First-principles data

With HSE06, we obtain for Bi2MgSr2 (Cmc21, orthorhombic) a computed electronic band gap of 1.01 eV.